- aluminum nitride (AlN), C_N-Ca_Al, charge +1, spin 1/2, about Cs symmetry, nucleus: Al with 3 N at 1.87 Å and 1 C at 1.97 Å, 3.3 Å from the atom with the most spin: DD-PBE0 on HSE06 geometries (remark: this charge is never the stable one) aluminum-27 nuclear quadrupole coupling eQV_zz/h 4.04 MHz, atomic spin population (Voronoi partitioning) 0.000 electrons
- Ni at the [001] Σ13 (510) symmetric tilt grain boundary in bcc Mo, solute coverage of one atom per 0.76 nm²: r²SCAN (remark: not checked against measurements) E(solute at its most stable site on either fracture surface) − E(solute on a substitutional site in bulk Mo) -1.78 eV
- In-Ga-O in the amorphous phase (In:Ga at. ratio 2:1), O atom (bonded to 2 In and 1 Ga; 3.06 Å from the defect) at interstitial H (charge +1; as a hydroxyl; nearest metals Ga at 2.5 Å, In at 2.7 Å, In at 2.8 Å, Ga at 3.1 Å and In at 3.1 Å): r²SCAN (remark: not checked against measurements; a learned potential made the glass; includes a lasting rearrangement of the glass; without the cell's charged background, about 0.2 eV higher per unit of positive charge; with the core hole its sign may differ) initial-state O 1s core-level binding energy shift relative to the O average in the defect-free film -0.16 eV, ΔE_B(O 1s, initial state) with respect to the same site in the defect-free cell 0.01 eV
- rearranged form of fluorinated monoclinic HfO2(-111), with F, then modified (O replaced by 2 F: 0.8 per nm²), recoil ejection of HfF3 from the surface, HfF3 launched as a whole with 9.752 eV along the outward normal, its Hf having 3 bonds to surface F and lying 1.07 Å below the outermost atom, 1.31 nm² surface cell, T = 0 K, single trajectory: r2SCAN molecular dynamics (remark: may be off, as the trajectory didn't conserve energy well) spin magnetic moment within the atom-centered spheres of the HfF3 at 20.04 fs into the trajectory 0.00 Bohr magnetons, spin magnetic moment within the atom-centered spheres of the HfF3 at 38.04 fs into the trajectory 0.00 Bohr magnetons, spin magnetic moment within the atom-centered spheres of the HfF3 at 62.04 fs into the trajectory 0.00 Bohr magnetons, spin magnetic moment within the atom-centered spheres of the HfF3 at 86.04 fs into the trajectory 0.00 Bohr magnetons, spin magnetic moment within the atom-centered spheres of the HfF3 at 110.04 fs into the trajectory 0.00 Bohr magnetons, spin magnetic moment within the atom-centered spheres of the HfF3 at 137.04 fs into the trajectory 0.00 Bohr magnetons
- amorphous CaMgSi2O6 network, one triplet O2 molecule: transition-state theory on rev-vdW-DF2 on r2SCAN+rVV10 geometries (remark: not checked against measurements; a learned potential made the glass; the search can miss sites where the gas takes an electron or reacts; uncertain by an order of magnitude or more; a real film may be far more permeable; in some cells a lower path may be missing, or what the saddle joins is unconfirmed, or one of the path's saddles is unconfirmed, so the barrier may be too low, or the top is approximate, as no saddle converged) log10 permeability in mol/(m s Pa) at 25 °C (dilute-gas limit, median of 5 cells) -44.6, log10 permeability in mol/(m s Pa) at 200 °C (dilute-gas limit, median of 5 cells) -33.8, log10 permeability in mol/(m s Pa) at 400 °C (dilute-gas limit, median of 5 cells) -28.3, log10 permeability in mol/(m s Pa) at 900 °C (dilute-gas limit, median of 5 cells) -22.6
- B3-type GaN with cation-site occupancies of 16.7% Li and 16.7% Ta, zero pressure, one Ga32Li8Ta8N48 SQS: GGA-PBEsol (remark: the same calculation in HSE06 missed its lab check) calculated E_gap (counting any defect levels) 0.96 eV
- copper (Cu) (space group Fm-3m), randomly distributed substitutional Ir on Cu sites, defect-to-lattice-site ratio 2.9:100: r2SCAN on PBEsol geometries N(E_F) 0.30 states/(eV atom)
- initially bare TiN(100), with N replaced by 3 Cl at 1.4 per nm², recoil ejection of TiCl from the surface, whole TiCl group kicked away from the surface along its normal, ligands shared with neighbours included, 4 Ti-N and 3 Cl-Ti surface bonds, Ti 2.53 Å below the topmost atom, 0.71 nm² slab cell at 0 K: r²SCAN average net atomic charge (Bader) per Ti atom bonded to it before the recoil is applied 1.68 e